First-principles data

r2SCAN+rVV10 (on a learned potential's structures, which DFT didn't relax again where its forces were small, with any size correction from that potential's own relaxations) run on CsPb2I5 [I4/mcm] finished: migration barrier for I by vacancies along the easiest path = 0.41 eV